[PBE0-D3(BJ)//ωB97X-D3(BJ)] gas-phase reaction Al(CH3)3 + cyclo[OSiH2OSiH2OSiH2OSiH2] → Al(OSiH2OSiH2OSiH2OSiH2CH3)(CH3)2, second reactant: a molecular model of a siloxane ring of four Si; surface modeled: silica (remark: not checked against measurements): activation enthalpy at 298 K (from separated reactants, singlet path) = 12.9 kJ/mol
[ωB97M-V//ωB97X-D3(BJ)] the gas-phase protolysis TiF4 + H2O2 → Ti(OOH)F3 + HF (remark: this method missed its lab check on activation energies): activation enthalpy at 298 K (from separated reactants, singlet path) = 23.9 kJ/mol
[r2SCAN+rVV10//PBE0-D3(BJ)] the gas-phase reaction SiH3Br → SiHBr + H2 (remark: the same calculation in ωB97M-V missed its lab check on main-group barriers): activation enthalpy at 298 K (one step) = 238.7 kJ/mol
[PW6B95-D3(BJ)//ωB97X-D3(BJ)] gas-phase reaction SiCl4 + (CH3)3CNH2 → SiCl3NHC(CH3)3 + HCl (remark: the same calculation in ωB97M-V missed its lab check on activation energies): activation enthalpy at 298 K (from separated reactants, singlet path) = 51.9 kJ/mol
[ωB97M-V//ωB97X-D3(BJ)] gas-phase protolysis CoCp(CO)2 + HCOOH → Co(HCOO)(CO)2 + CpH (remark: this method missed its lab check on activation energies): activation enthalpy at 298 K (from separated reactants, triplet path) = 52.0 kJ/mol
[PW6B95-D3(BJ)//ωB97X-D3(BJ)] the gas-phase protolysis WCl6 + N2H4 → W(NH2NH)Cl5 + HCl (remark: the same calculation in ωB97M-V missed its lab check on activation energies): activation enthalpy at 298 K (from separated reactants, singlet path) = 47.6 kJ/mol
[rev-vdW-DF2//PBE0-D3(BJ)] the gas-phase reaction Si(CH3)3(OCH(CH2N(CH3)2)(CH3)) → CH3CHCHN(CH3)CH3 + Si(CH3)3(OH) (remark: the same calculation in ωB97M-V missed its lab check on main-group barriers): activation enthalpy at 298 K (one step) = 221.5 kJ/mol
[PW6B95-D3(BJ)//ωB97X-D3(BJ)] gas-phase abstraction pathway from MoF5 + CH3 to MoF4 + CH3F (remark: the same calculation in ωB97M-V missed its lab check on activation energies): activation enthalpy at 298 K (from separated reactants, triplet path) = 12.7 kJ/mol